DFT results

Task: estimate the r2SCAN with spin–orbit coupling result for electrons in LaF3 (Pmmn) (remark: The electrons are so heavy that they may hop rather than move in bands, which the calculation assumes).
Answer: Seebeck coefficient at 600 K (doping 1e+18 per cm³) -827 μV/K, Seebeck coefficient at 600 K (doping 1e+19 per cm³) -629 μV/K, Seebeck coefficient at 600 K (doping 1e+20 per cm³) -431 μV/K and Seebeck coefficient at 600 K (doping 1e+21 per cm³) -237 μV/K